In₂Ga₂NAs₃ in R3m, rhombohedral by PBEsol (remark: doubtful: the cell is unstable against strain in DFT) -> elastic modulus C11 31.80 GPa, elastic modulus C12 110.4 GPa, elastic modulus C13 44.20 GPa, elastic modulus C33 140.8 GPa, elastic modulus C44 25.92 GPa
SrCa₂O₃ in P3̄m1, trigonal by rigid-ion Morse (force field) -> lowest Γ-point phonon frequency excluding acoustic modes (imaginary reported as negative) 133.9 1/cm
Y2OSeF2 in R-3m by r²SCAN+rVV10 -> electron effective mass 1.07 m0
TiRu₂NiAl₂ in Cmmm, orthorhombic by HSE06 -> calculated energy band gap 0.00 eV
Na₂CsNbO₄ in I4̄2m, tetragonal, -3% biaxial strain parallel to (001), zero out-of-plane strain by HSE06 -> calculated lowest direct bandgap 5.561 eV, strain energy E_s 12.29 meV atom⁻¹, average in-plane normal stress (+ tensile, − compressive) -3.918 GPa
HgAl₂Te₄ in P4̄2m, tetragonal by PET-MAD-S 1.6 (machine-learned potential) -> formation energy -0.48 eV/atom
half-Heusler TaPtGa by HLE17 -> calculated energy band gap 0.42 eV
Ge₄Sn in C2/m, monoclinic by r²SCAN-L -> DOS within ~0.2 eV of E_F 0.019 states/eV per atom
tetragonal PbTiO3 in P4mm, +3% biaxial strain in the (100) plane by HSE06 -> calculated lowest direct bandgap 3.793 eV
InAl₅Sb₆ in P3m1, trigonal by PET-OMat-S (machine-learned potential) -> Tr(κ_L)/3 at room temperature 13.17 W/(m K), in-plane (⊥ c) lattice thermal conductivity at room temperature 15.34 W/(m K), κ_ph ∥ c at room temperature 8.832 W/(m K), mean κ_lat of the monoisotopic crystal at room temperature 13.36 W/(m K)
Cs₂SrMnI₄Br₂ in I4/mmm, tetragonal by HSEsol -> highest Γ-point phonon frequency of the simulation cell 192.8 1/cm, maximum atom-resolved spin moment 4.601 μB
CsRbLi2Se2 in P4mm by PET-MAD-S 1.6 (machine-learned potential) -> volume 27.9 Å³/atom